When Ca7F48LiMg16 (space group P2, monoclinic) is calculated with r2SCAN, the atomic volume is 12.9 Å3/atom.
We ran r2SCAN on Ti3N2 (space group Fddd) and found that its atomic volume is 11.3 Å3/atom.
When C2LaN9Zr4 (space group R3m, rhombohedral) is calculated with r2SCAN, the atomic volume is 13.3 Å3/atom.
We ran r2SCAN on sigma-phase OsW2 and found that its atomic volume is 15.4 Å3/atom.